First-principles data

wurtzite AlN doped with Si (6.25% of cation sites), charge-compensated by cation vacancies (2.08% of cation sites), (0001) film at +3% biaxial strain, one quasi-random Al44Si3N48 cell
functional: DFT (PBEsol)
remark: not checked against measurements
lattice parameter a: 3.197 Å
c-axis length: 4.877 Å

orthorhombic Ni$_2$Si (dinickel silicide) (Pnma), interstitial F diffusion, in the slowest direction, along [100]
functional: r2SCAN + harmonic transition-state theory
remark: not checked against measurements; most of the impurity would be trapped at vacancies, so a measured diffusivity would be lower
log10 diffusivity (m²/s, T = 100 °C): -16.5
log10 diffusivity (m²/s, T = 400 °C): -12.1
log10 diffusivity (m²/s, T = 800 °C): -10.1
diffusion activation energy Q (from the slope of the Arrhenius plot at 400 °C): 0.73 eV
log10 D$_0$ (D$_0$ in m²/s, T = 400 °C): -6.6

P21/c ZrO$_2$ co-doped with 12.5% Al on the cation sublattice and 6.25% F on the anion sublattice, stress-free, one quasi-random Zr28Al4O60F4 cell
functional: r2SCAN+rVV10
effective coordination of Al atoms: 5.1
average bond length of Al: 1.879 Å
effective coordination of Zr atoms: 6.4
average bond length of Zr: 2.128 Å
effective coordination of O atoms: 3.2
average bond length of O: 2.090 Å

wurtzite ZnO (P63mc), vacancy of O next to a vacancy of Zn, charge +1, spin 1/2, about C1 symmetry, nucleus: O with 4 Zn at 1.95 to 1.98 Å, 3.02 Å from the atom with the most spin
functional: r2SCAN on HSE06 geometries
¹⁷O NQCC: -0.61 MHz
spin density integrated over the atom's Voronoi cell: 0.043 electrons